Simulation summary

| crystal | case | theory | remark | segregation energy from its most stable form, off the lattice sites beside an empty Co site, in bulk CoSi2 (negative if bound) (most stable site) [eV] |
|---|---|---|---|---|
| W on the Co sublattice at the coincidence-matched interface of Si-terminated CoSi2(111) and bilayer graphene | 1.10 nm² per solute atom, 3:7 coincidence of surface unit cells, 10.9° in-plane rotation, strain in graphene of 0.1% and 0.1% | RPBE+D4 | not checked against measurements; an idealized interface, with no sites tried inside the graphene | -1.16 |